First-principles data

| crystal | space group | system | method | remark | result |
|---|---|---|---|---|---|
| K7NbAs4 | Pmn21 | neutral K vacancy (11-fold site), 24-atom cell | DD-RSH-CAM | - | net spin moment of the cell 1 μB; largest spin moment on one atom 0.108 μB |
| Mn6Ge2P | P-62m | (10-10) surface plane, 21.9 Å thick | r2SCAN+rVV10 | doubtful: it includes the strain energy of another functional's geometry | surface energy 1.95 J/m2 |
| PH4I | P4/nmm | Sb substituting for P, 1 in 8 | DSH | - | calculated widest gap near the Fermi level 5.630 eV; calculated gap between filled and empty levels 5.630 eV |
| TiIrZn2 | F-43m | (110) surface, 8.6 Å film | HISS+SOC | doubtful: the cells may differ in a second way, such as a distortion that only some of them made, so their differences needn't come from the stated change | density of states within about 0.2 eV of the Fermi level 0.372 states/eV per atom |
| Al4P2AsSb | Amm2 | neutral phosphorus monovacancy, 48 atoms per supercell | HSE06 | - | calculated widest gap near the Fermi level 0.249 eV; calculated gap between filled and empty levels 0.180 eV; largest spin moment on one atom 0.111 μB |
| TlLi3 | Fm-3m | - | PBEsol | - | density of states within about 0.4 eV of the Fermi level 0.387 states/eV per atom |
| Pd4MgBa2Sb3 | P-4m2 | neutral palladium monovacancy (site 1 of 3), 40 atoms per supercell | HSE06 | - | density of states within about 0.4 eV of the Fermi level 0.368 states/eV per atom |
| Mo2Ag6O7F3Cl | P3m1 | sulfur-for-oxygen substitution (site 2 of 3), site fraction 1/14 | r2SCAN | - | substitution energy 1.82 eV |